1. beta-Si₃N₄ (P6₃/m, hexagonal), Os substituting for Si, spin-polarized, total moment 2 μB at charge state -4 and 1 μB at charge state -5, not the lowest-energy structure but a metastable one at charge state -5: DD-r2SCAN (remark: one charge is never the lowest (negative U); the spin is unsure; an unsure charge correction; such values missed their lab check) relaxation energy in charge state -4, from the equilibrium geometry of charge state -5 0.87 eV, Huang–Rhys factor for lattice relaxation after the charge-state change -5 → -4, evaluated in charge state -4 29, energy of the effective phonon mode at charge -4, 1D configuration coordinate for the -4/-5 transition 24 meV, relaxation energy in charge state -5, from the equilibrium geometry of charge state -4 1.16 eV, Huang–Rhys factor for lattice relaxation after the charge-state change -4 → -5, evaluated in charge state -5 32, energy of the effective phonon mode at charge -5, 1D configuration coordinate for the -4/-5 transition 31 meV
2. wurtzite GaN (P63mc), In on Ga's site next to a vacancy of N, net spin 0 μB at charge +1 and 1 μB at charge 0: DFT-HSE06 (remark: such values missed their lab check) relaxation energy in charge state +1, from the equilibrium geometry of charge state 0 0.69 eV, Huang–Rhys factor for lattice relaxation after the charge-state change 0 → +1, evaluated in charge state +1 23, energy of the effective phonon mode at charge +1, 1D configuration coordinate for the +1/0 transition 26 meV, energy of the effective phonon mode at charge 0, 1D configuration coordinate for the +1/0 transition 26 meV, free-to-bound emission linewidth at 0 K (hole capture in charge state 0) 0.39 eV
3. monoclinic HfO₂ (P2₁/c, monoclinic), interstitial H, spin magnetic moments of 1 and 0 μB in charge states 0 and -1, respectively: DD-r2SCAN (remark: one charge is never the lowest (negative U); such values missed their lab check) relaxation energy in charge state 0, from the equilibrium geometry of charge state -1 1.76 eV, Huang–Rhys factor for lattice relaxation after the charge-state change -1 → 0, evaluated in charge state 0 51, energy of the effective phonon mode at charge 0, 1D configuration coordinate for the 0/-1 transition 31 meV, relaxation energy in charge state -1, from the equilibrium geometry of charge state 0 2.07 eV, Huang–Rhys factor for lattice relaxation after the charge-state change 0 → -1, evaluated in charge state -1 49, energy of the effective phonon mode at charge -1, 1D configuration coordinate for the 0/-1 transition 40 meV
4. diamond cubic Si (Fd3̄m, cubic), interstitial Li complexed with a single vacancy, spin magnetic moments of 2 and 1 μB in charge states -1 and -2, respectively: DD-r2SCAN (remark: the spin is unsure; such values missed their lab check) relaxation energy in charge state -1, from the equilibrium geometry of charge state -2 0.16 eV, Huang–Rhys factor for lattice relaxation after the charge-state change -2 → -1, evaluated in charge state -1 7.3, energy of the effective phonon mode at charge -1, 1D configuration coordinate for the -1/-2 transition 22 meV, relaxation energy in charge state -2, from the equilibrium geometry of charge state -1 0.17 eV, Huang–Rhys factor for lattice relaxation after the charge-state change -1 → -2, evaluated in charge state -2 7.1, energy of the effective phonon mode at charge -2, 1D configuration coordinate for the -1/-2 transition 24 meV
5. α-quartz SiO₂, Pt substituting for Si, spin-polarized, total moment 1 μB at charge state -1 and 0 μB at charge state -2, not the lowest-energy structure but a metastable one at charge state -2: DFT-r2SCAN (remark: such values missed their lab check) relaxation energy in charge state -1, from the equilibrium geometry of charge state -2 1.00 eV, Huang–Rhys factor for lattice relaxation after the charge-state change -2 → -1, evaluated in charge state -1 28, energy of the effective phonon mode at charge -1, 1D configuration coordinate for the -1/-2 transition 26 meV, relaxation energy in charge state -2, from the equilibrium geometry of charge state -1 1.08 eV, Huang–Rhys factor for lattice relaxation after the charge-state change -1 → -2, evaluated in charge state -2 30, energy of the effective phonon mode at charge -2, 1D configuration coordinate for the -1/-2 transition 28 meV
6. diamond-cubic Ge (Fd-3m), Ni on Ge's site, net spin 2 μB at charge 0 and 1 μB at charge -1: DFT-HSE06 (remark: the spin is unsure; from an extrapolated curve; such values missed their lab check) relaxation energy in charge state 0, from the equilibrium geometry of charge state -1 0.14 eV, Huang–Rhys factor for lattice relaxation after the charge-state change -1 → 0, evaluated in charge state 0 19
7. Si2N2O (Cmc21), vacancy of N, net spin 0 μB at charge +3 and 1 μB at charge +2: DFT-HSE06 (remark: the same atoms are lower as another defect; one charge is never the lowest (negative U); such values missed their lab check) relaxation energy in charge state +3, from the equilibrium geometry of charge state +2 2.08 eV, relaxation energy in charge state +2, from the equilibrium geometry of charge state +3 2.88 eV
8. monoclinic ZrO₂, Re substituting for Zr, spin magnetic moments of 1 and 0 μB in charge states -2 and -3, respectively: DD-r2SCAN (remark: one charge is never the lowest (negative U); the spin is unsure; such values missed their lab check) relaxation energy in charge state -2, from the equilibrium geometry of charge state -3 1.03 eV, relaxation energy in charge state -3, from the equilibrium geometry of charge state -2 1.14 eV
9. alpha-Al₂O₃, interstitial Ir, spin-polarized, total moment 0 μB at charge state +3 and 1 μB at charge state +2, not the lowest-energy structure but a metastable one at charge state +2: HISS (remark: the same atoms are lower as another defect; such values missed their lab check) relaxation energy in charge state +3, from the equilibrium geometry of charge state +2 1.99 eV, Huang–Rhys factor for lattice relaxation after the charge-state change +2 → +3, evaluated in charge state +3 29, energy of the effective phonon mode at charge +3, 1D configuration coordinate for the +3/+2 transition 63 meV, relaxation energy in charge state +2, from the equilibrium geometry of charge state +3 1.97 eV, Huang–Rhys factor for lattice relaxation after the charge-state change +3 → +2, evaluated in charge state +2 32, energy of the effective phonon mode at charge +2, 1D configuration coordinate for the +3/+2 transition 56 meV
10. 4H-SiC, interstitial Fe, spin magnetic moments of 1 and 0 μB in charge states -1 and -2, respectively: HISS (remark: such values missed their lab check) relaxation energy in charge state -1, from the equilibrium geometry of charge state -2 0.38 eV, Huang–Rhys factor for lattice relaxation after the charge-state change -2 → -1, evaluated in charge state -1 5.6, energy of the effective phonon mode at charge -1, 1D configuration coordinate for the -1/-2 transition 61 meV, relaxation energy in charge state -2, from the equilibrium geometry of charge state -1 0.35 eV, Huang–Rhys factor for lattice relaxation after the charge-state change -1 → -2, evaluated in charge state -2 5.2, energy of the effective phonon mode at charge -2, 1D configuration coordinate for the -1/-2 transition 60 meV
11. InGaZnO₄ (P2/m, monoclinic), O-site vacancy complexed with a Ga-site vacancy, ordered cation arrangement, O site bonded to 2 Ga and 2 Zn at 1.99 Å on average, net magnetization 1 μB (q = 0), 0 μB (q = -1): DD-r2SCAN (remark: such values missed their lab check) relaxation energy in charge state 0, from the equilibrium geometry of charge state -1 1.05 eV, Huang–Rhys factor for lattice relaxation after the charge-state change -1 → 0, evaluated in charge state 0 36, energy of the effective phonon mode at charge 0, 1D configuration coordinate for the 0/-1 transition 25 meV, relaxation energy in charge state -1, from the equilibrium geometry of charge state 0 1.35 eV, Huang–Rhys factor for lattice relaxation after the charge-state change 0 → -1, evaluated in charge state -1 40, energy of the effective phonon mode at charge -1, 1D configuration coordinate for the 0/-1 transition 30 meV
12. monoclinic Ga₂O₃, As substituting for O, oxygen site having 3 gallium neighbours, mean distance 1.87 Å, excess of spin-up over spin-down worth 0 μB at charge +1 and 1 μB at charge 0, charge 0 relaxed to a metastable form: HISS (remark: one charge is never the lowest (negative U); such values missed their lab check) relaxation energy in charge state +1, from the equilibrium geometry of charge state 0 1.96 eV, Huang–Rhys factor for lattice relaxation after the charge-state change 0 → +1, evaluated in charge state +1 36, energy of the effective phonon mode at charge +1, 1D configuration coordinate for the +1/0 transition 51 meV, energy of the effective phonon mode at charge 0, 1D configuration coordinate for the +1/0 transition 31 meV
13. wurtzite AlN (P6₃mc, hexagonal), Al-site vacancy complexed with Be substituting for Al, spin magnetic moments of 0 and 1 μB in charge states -2 and -3, respectively: DFT-r2SCAN (remark: the spin is unsure; may be a broken-symmetry spin state; the pair isn't bound at some charges; such values missed their lab check) relaxation energy in charge state -2, from the equilibrium geometry of charge state -3 0.52 eV, Huang–Rhys factor for lattice relaxation after the charge-state change -3 → -2, evaluated in charge state -2 8.3, energy of the effective phonon mode at charge -2, 1D configuration coordinate for the -2/-3 transition 49 meV, relaxation energy in charge state -3, from the equilibrium geometry of charge state -2 0.64 eV, Huang–Rhys factor for lattice relaxation after the charge-state change -2 → -3, evaluated in charge state -3 9.9, energy of the effective phonon mode at charge -3, 1D configuration coordinate for the -2/-3 transition 55 meV